Computed values

Calculations on LaRh$_{3}$Si$_{2}$ (#74) (r²SCAN geometry, c < a < b setting) with r2SCAN + spin-orbit coupling yield a Fermi velocity averaged over the Fermi surface of 5.58 ×10⁵ m/s.
With GGA-PBEsol, we obtain for Cd$_{3}$Y (#63) (r²SCAN geometry, c < a < b setting) a Fermi velocity averaged over the Fermi surface of 6.44 ×10⁵ m/s.
With GGA-PBEsol, we obtain for Au$_{6}$Ga$_{3}$Sr$_{2}$ (#167) (r²SCAN geometry) a Fermi velocity averaged over the Fermi surface of 6.07 ×10⁵ m/s.
Calculations on CaCu$_{2}$Ge$_{2}$ (#139) (r²SCAN geometry) with LAK yield a Fermi velocity averaged over the Fermi surface of 9.12 ×10⁵ m/s.
With GGA-PBEsol, we obtain for LaRu$_{3}$Si$_{2}$ (#191) (r²SCAN geometry) a Fermi velocity averaged over the Fermi surface of 3.72 ×10⁵ m/s.
With r²SCAN, we obtain for MoNiP$_{2}$ (#194) (r²SCAN geometry) a Fermi velocity averaged over the Fermi surface of 4.89 ×10⁵ m/s.
Calculations on B2 CaCd (#221) (r²SCAN geometry) with r2SCAN + spin-orbit coupling yield a Fermi velocity averaged over the Fermi surface of 8.89 ×10⁵ m/s.
With r²SCAN, we obtain for AlHfPt (#189) (r²SCAN geometry) a Fermi velocity averaged over the Fermi surface of 3.99 ×10⁵ m/s.
With r2SCAN + spin-orbit coupling, we obtain for As$_{7}$Lu$_{2}$Ni$_{12}$ (#174) (r²SCAN geometry) a Fermi velocity averaged over the Fermi surface of 2.11 ×10⁵ m/s.
Calculations on HfV2H4 (I41/a) (r2SCAN structure) with GGA-PBEsol yield a Fermi velocity averaged over the Fermi surface of 2.60 ×10⁵ m/s.
With GGA-PBEsol, we obtain for OTi$_{6}$ (#162) (r²SCAN geometry) a Fermi velocity averaged over the Fermi surface of 2.47 ×10⁵ m/s.
With r2SCAN + spin-orbit coupling, we obtain for LuNi2 Laves phase (Fd-3m) (r2SCAN structure) a Fermi velocity averaged over the Fermi surface of 3.47 ×10⁵ m/s.
With r²SCAN, we obtain for As$_{2}$Co (#58) (r²SCAN geometry, c < a < b setting) a Fermi velocity averaged over the Fermi surface of 4.68 ×10⁵ m/s.
Calculations on La$_{3}$Te$_{4}$ (#220) (r²SCAN geometry) with r2SCAN + spin-orbit coupling (remark: without dispersion, so weakly bound layers or chains may lie too far apart) yield a Fermi velocity averaged over the Fermi surface of 2.39 ×10⁵ m/s.
With r²SCAN, we obtain for Ta2OsB2 (P4/mnc) (r2SCAN structure) a Fermi velocity averaged over the Fermi surface of 3.78 ×10⁵ m/s.
With GGA-PBEsol, we obtain for Bi$_{7}$Cu$_{4}$S$_{12}$ (#12) (crystal structure from r²SCAN, cell edges b, c, a in order of increasing length) a Fermi velocity averaged over the Fermi surface of 4.86 ×10⁵ m/s.